Computed values

compound  space group  system  functional  ΔE_f [eV/atom]
Sn2BaSb2  R-3m  -  r2SCAN  -0.53
BaS3  P-421m  -  r²SCAN+rVV10  -1.32
NbFeO4  I-4m2  -  r²SCAN+rVV10  -2.39
Rb3KSe2  P21/m  -  r²SCAN+rVV10  -1.28
SnPdTi  P-62m  -  r2SCAN  -0.47
MgNa2Se2  Pbcn  -  r²SCAN+rVV10  -1.33
Sc2La2SrO7  I4/mmm  -  PBE  -3.34
BaTlI3  R3c  -  PBE  -1.35
zinc-blende GeSi  F-43m  -  r2SCAN  0.01
Gd2CF2  P-3m1  -  r²SCAN+rVV10  -2.63
Zn7Ni9B4  Pm  -  r2SCAN  -0.24
MoCo2Cl7  Cmcm  -  PBE  -0.73
Cd2Cs  I4/mmm  -  r2SCAN  -0.04
Ni9Ti2Ge  R-3m  -  r2SCAN  -0.34
GaIn6Ce  Fm-3m  -  r2SCAN  -0.20
Ce3B2N4  Immm  no spin  r2SCAN  -1.54